{"compound": "NaLuTe2", "space_group": "R-3m", "method": "derived from AMSET without the carriers' screening of phonons (r2SCAN's bands fitted to HSE06's, with spin-orbit coupling), and from the phonons' Boltzmann equation (r2SCAN+rVV10)", "ZT_max (n-type, T = 600 K, κph scaled from 300 K)": 0.491}
{"compound": "defect chalcopyrite CdGa2Te4", "space_group": "I-4", "system": "bands: r2scan, direction: fastest, kelvin: 300, field: 20, length: 50", "method": "Monte Carlo on r2SCAN's valleys", "Monte Carlo electron mobility along the field [cm²/(V s)]": 180}
{"compound": "cobalt hafnium nitride CoHf₂N₂", "space_group": "I4/mmm, No. 139", "method": "r²SCAN", "E_form [eV/atom]": -1.55}
{"compound": "pseudobrookite ferric titanate(1 1 0) slab", "method": "r2SCAN+U", "E_surf [J/m^2]": 0.96}
{"compound": "PbOsO3", "space_group": "Fd-3m", "method": "r²SCAN", "site magnetic moment (max.) [μB]": 0.81, "magnetization [T]": 0.00, "absolute spin polarisation at the Fermi level [%]": 0.00, "energy by which FM order is favored over the best competing order [meV per magnetic atom]": -93}
{"compound": "strontium germanate", "space_group": "P1̄, No. 2", "method": "r²SCAN", "modulus of elasticity in shear [GPa]": 32, "Young modulus [GPa]": 86}
{"compound": "Fe₆SiB₂(1 1 0) slab", "space_group": "Immm, No. 71", "method": "r²SCAN", "E_surf [J/m^2]": 2.28}
{"compound": "CuGa₃ intermetallic", "space_group": "Immm, No. 71", "method": "isotropic Eliashberg theory in r2SCAN", "Tc (isotropic Migdal–Eliashberg) [K]": 2.1}
{"compound": "shandite-type Tl₂Pd₃S₂(0001) slab", "method": "r2SCAN+rVV10", "E_surf [J/m^2]": 0.53}
{"compound": "potassium hexafluorotantalate", "space_group": "P4₂/mcm, No. 132", "method": "HSE", "calculated smallest direct gap [eV]": 8.65}
{"compound": "strontium cadmium iridium oxide Sr₃CdIrO₆", "space_group": "R3̄c, No. 167", "method": "r²SCAN", "D_calc [g/cm^3]": 7.04, "energy relative to competing phases [meV/atom]": -37, "energy of cohesion [eV/atom]": 4.99}
{"compound": "dysprosium cobalt boride DyCo₄B", "space_group": "P6/mmm, No. 191", "method": "r²SCAN", "remark": "4f moments left out; the magnetic order is undecided", "total magnetic moment per atom [Bohr magnetons per atom]": 0.74, "measured": "saturation moment per atom = 1.03 μB (CeCo4B type, 4.2 K)"}
{"compound": "γ''-Ni₃Nb(1 1 2) slab", "system": "ISPIN = 1", "method": "r²SCAN", "E_surf [J/m^2]": 2.41}
{"compound": "wurtsalt ZrZnN₂", "space_group": "P3m1, No. 156", "method": "r²SCAN", "total magnetic moment per atom [Bohr magnetons per atom]": 0.00}
{"compound": "Ho₂SCl₂", "space_group": "R3̄m, No. 166", "method": "r²SCAN", "electron-phonon resistivity at 300 K [μΩ cm]": 91.6}
{"compound": "HgCu₂SiSeS₃", "space_group": "Cm, No. 8", "method": "strained cells' stresses (r2SCAN)", "AMSET input longitudinal modulus [GPa]": 115}
{"compound": "chalcopyrite LiInTe2", "space_group": "I-42d", "method": "r2SCAN+rVV10", "E_form [eV/atom]": -0.75}
{"compound": "bismuth copper telluride BiCuTe₂", "space_group": "P3m1, No. 156", "method": "r2SCAN+rVV10", "modulus of elasticity in shear [GPa]": 22, "Young modulus [GPa]": 59}
{"compound": "Ba₄LaO₁₀B₃", "space_group": "Cm, No. 8", "method": "HSE", "calculated smallest direct gap [eV]": 5.47}
{"compound": "AlFeNa₂Si₄O₁₂(1 0 0) slab", "space_group": "C2, No. 5", "method": "r2SCAN+U", "E_surf [J/m^2]": 1.35}
{"compound": "KAg3TeSe", "space_group": "C2/m", "method": "HSE", "calculated electronic band gap [eV]": 0.71}
{"compound": "AlS", "space_group": "R-3m", "method": "a calculation of effective masses (r2SCAN on HSE06+D3's structure, without spin-orbit coupling)", "DOS effective mass of electrons mde [m_0]": 1.00, "hole density-of-states effective mass [m_0]": 2.16, "average effective mass of holes [m_0]": 0.66, "minimum energy separation to the next conduction band for states near the CBM [eV]": 1.44, "m*e along the lightest axis [m_0]": 0.40, "m*e along the heaviest axis [m_0]": 0.48}
{"compound": "lanthanum iridium oxide La₆Ir₂O", "space_group": "P2₁/c, No. 14", "method": "r²SCAN", "cell volume per atom [A^3/atom]": 27.7}
{"compound": "ZnSiBi2", "space_group": "P-4m2", "method": "r2SCAN+rVV10", "color coordinate difference a* − b*": 7.7}
{"compound": "Ni₂NbGa intermetallic", "space_group": "P6₃/mmc, No. 194", "system": "(112̄1)-oriented surface", "method": "r²SCAN", "E_surf [J/m^2]": 2.43}
{"compound": "MgAg₂GeTe₄", "space_group": "I4̄, No. 82", "system": "temperature: 900, carriers: electrons, doping: 19", "method": "AMSET, without screening, in r2SCAN with spin-orbit coupling", "μe (AMSET, 900 K) [cm²/(V s)]": 34, "n-type Seebeck coefficient S (10¹⁹ cm⁻³, 900 K, AMSET) [uV/K]": -369, "AMSET-calculated power factor (PF) at 900 K, maximised over electron concentration [μW/(cm K²)]": 10.7}
{"compound": "antimony selenide", "space_group": "Pnma, No. 62", "method": "HSE06+D3", "calculated smallest direct gap [eV]": 1.35, "D_calc [g/cm^3]": 6.22, "energy relative to competing phases [meV/atom]": -53, "measured": "smallest direct gap = 1.17 eV (orthorhombic, 298 K), density = 5.81 g/cm³ (300 K)"}
{"compound": "In₂AgPSe₂", "space_group": "I4̄m2, No. 119", "system": "carriers: holes", "method": "HSE06 with spin-orbit coupling where it matters, averaged at 300 K, over all directions", "average hole effective mass (HSE06) [m_0]": 0.60}
{"compound": "melilite-type ZnBa₂Ge₂OS₆", "method": "r2SCAN+rVV10", "modulus of elasticity in shear [GPa]": 22, "Young modulus [GPa]": 57}
{"compound": "MgO", "space_group": "Pm-3m", "method": "r²SCAN", "E_form [eV/atom]": -2.16, "measured": "MgO (periclase): formation enthalpy = -143.81 kcal/mol (single crystal, 298.15 K, macrocrystal)"}
{"compound": "Cu2GeS3", "space_group": "Imm2", "method": "r²SCAN", "modulus of elasticity in shear [GPa]": 36, "Young modulus [GPa]": 94}
{"compound": "dysprosium chromium oxide Dy₃CrO₆", "space_group": "R3̄, No. 148", "method": "Boltzmann equation in r2SCAN+U", "remark": "without scattering by spins", "r2SCAN+U Boltzmann-transport phonon thermal conductivity anisotropy factor (highest/lowest direction) at room temperature": 1.24, "smallest principal value of the lattice thermal conductivity tensor at room temperature from the Boltzmann transport equation with r²SCAN+U [W/mK]": 10.71, "κl,avg (300 K, phonon BTE, r2SCAN+U) [W/mK]": 12.45, "κl,avg at room temperature and grain size d = 50 nm from r²SCAN+U [W/mK]": 4.1}